half-Heusler LuNiBi [F-43m], (001) biaxial strain, ε∥ = -1.5%, ε⊥ = 0 | PBEsol | mean NN distance: 2.703 Å | distance from lutetium to the closest atom in its first coordination shell: 2.703 Å | longest Lu–X distance (X = first-shell neighbor): 2.703 Å
SnPbSi2Ge4 [Fmm2], (001) biaxial strain, ε∥ = -4.5%, ε⊥ = 0 | PBEsol | mean NN distance: 2.425 Å | distance from lead to the closest atom in its first coordination shell: 2.559 Å | longest Pb–X distance (X = first-shell neighbor): 2.597 Å
HfGeO4 [Pmmn], cell parameters taken from HfZrO4 | PBEsol | mean NN distance: 1.996 Å | average of the 4 shortest interatomic distances from the Ge site: 1.977 Å
Mg5ZnO6 [Cmmm], (001) biaxial strain, ε∥ = +1%, ε⊥ = 0 | PBEsol | mean NN distance: 2.111 Å | distance from zinc to the closest atom in its first coordination shell: 2.110 Å | longest Zn–X distance (X = first-shell neighbor): 2.161 Å
WMo3S7Se [P3m1], +2% biaxial strain in the (0001) plane, other dimensions held | PBE+D3(BJ) | mean NN distance: 2.427 Å | distance from molybdenum to the closest atom in its first coordination shell: 2.409 Å | longest Mo–X distance (X = first-shell neighbor): 2.526 Å
Mn2FeCo [P4/mmm], uniaxial strain ∥ [001]: +2%, transverse dimensions constant | PBEsol | mean NN distance: 2.427 Å | distance from iron to the closest atom in its first coordination shell: 2.422 Å | longest Fe–X distance (X = first-shell neighbor): 2.422 Å
CuScO2 [P3m1], cell parameters taken from CuGaO2 | PBE | mean NN distance: 1.950 Å | average of the 4 shortest interatomic distances from the Sc site: 1.987 Å
In3Ga5N8 [Pm], (001) biaxial strain, ε∥ = +1.5%, ε⊥ = 0 | PBEsol | mean NN distance: 1.999 Å | distance from indium to the closest atom in its first coordination shell: 2.127 Å | longest In–X distance (X = first-shell neighbor): 2.191 Å
Au2Pd2SnSb [Pmm2], cell parameters taken from Au2In2SnSb | PBEsol | mean NN distance: 2.753 Å | average of the 4 shortest interatomic distances from the Pd site: 2.779 Å
alpha-SnO [P4/nmm], -2.25% biaxial strain in the (001) plane, other dimensions held | PBE+D3(BJ) | mean NN distance: 2.219 Å | distance from oxygen to the closest atom in its first coordination shell: 2.219 Å | longest O–X distance (X = first-shell neighbor): 2.219 Å
LaGa2 [P6/mmm], (0001) biaxial strain, ε∥ = +1%, ε⊥ = 0 | PBEsol | mean NN distance: 2.778 Å | distance from lanthanum to the closest atom in its first coordination shell: 3.323 Å | longest La–X distance (X = first-shell neighbor): 3.323 Å
ZnHgSeTe [P3m1], cell parameters taken from CdHgSeTe | PBEsol | mean NN distance: 2.626 Å | average of the 4 shortest interatomic distances from the Zn site: 2.674 Å
CsSrBr3 [Pnma], +3% biaxial strain in the (001) plane, other dimensions held | PBE | mean NN distance: 3.243 Å | distance from cesium to the closest atom in its first coordination shell: 3.805 Å | longest Cs–X distance (X = first-shell neighbor): 4.229 Å
Lu3GaN4 [Pm-3m], cell parameters taken from Y3GaN4 | PBEsol | mean NN distance: 2.380 Å | average of the 6 shortest interatomic distances from the Lu site: 2.380 Å
TaNbB2 [Amm2], +2.25% shear strain between [001] and [100] | PBEsol | mean NN distance: 2.119 Å | distance from niobium to the closest atom in its first coordination shell: 2.381 Å | longest Nb–X distance (X = first-shell neighbor): 2.557 Å
Hf2WMo2C5 [R-3m], (0001) biaxial strain, ε∥ = -3%, ε⊥ = 0 | PBEsol | mean NN distance: 2.158 Å | distance from carbon to the closest atom in its first coordination shell: 2.132 Å | longest C–X distance (X = first-shell neighbor): 2.230 Å
Zn2PBr, 2D sheet, uniaxial strain of -1.5% parallel to the shortest primitive vector | PBEsol | mean NN distance: 2.347 Å | thickness d from the bottommost to the topmost atom: 3.636 Å | distance from phosphorus to the closest atom in its first coordination shell: 2.249 Å | longest P–X distance (X = first-shell neighbor): 2.282 Å | in-plane lateral strain: 0.718 %
NdPd2Si2 [I4/mmm], (001) biaxial strain, ε∥ = +2.4%, ε⊥ = 0 | PBEsol | mean NN distance: 2.608 Å | distance from neodymium to the closest atom in its first coordination shell: 3.231 Å | longest Nd–X distance (X = first-shell neighbor): 3.285 Å
R-Nb2O5 [C2/m], +2% biaxial strain in the (001) plane, other dimensions held | PBE (remark: doubtful: the pseudopotential, basis or grid may have caused an error) | mean NN distance: 1.864 Å | distance from niobium to the closest atom in its first coordination shell: 1.760 Å | longest Nb–X distance (X = first-shell neighbor): 2.275 Å
Pd3Ni3GeSi2 [P-6], (0001) biaxial strain, ε∥ = -3%, ε⊥ = 0 | PBEsol | mean NN distance: 2.319 Å | distance from nickel to the closest atom in its first coordination shell: 2.276 Å | longest Ni–X distance (X = first-shell neighbor): 2.292 Å
Ba2SrZr3O9 [P4mm], cell parameters taken from Ba2SrTi3O9 | PBE | mean NN distance: 2.150 Å | average first-shell bond length around the Zr site: 2.003 Å
AgBiOTe [P4/nmm], +3.38% shear strain between [100] and [001] | PBEsol | mean NN distance: 2.591 Å | distance from oxygen to the closest atom in its first coordination shell: 2.350 Å | longest O–X distance (X = first-shell neighbor): 2.374 Å
SnGe3Te4 [C2/m], uniaxial strain ∥ [001]: +1.6%, transverse dimensions constant | PBEsol | mean NN distance: 2.963 Å | distance from germanium to the closest atom in its first coordination shell: 2.936 Å | longest Ge–X distance (X = first-shell neighbor): 3.055 Å
WC-type NbN, uniaxial strain ∥ [0001]: +2%, transverse dimensions constant | PBEsol | mean NN distance: 2.230 Å | distance from nitrogen to the closest atom in its first coordination shell: 2.230 Å | longest N–X distance (X = first-shell neighbor): 2.230 Å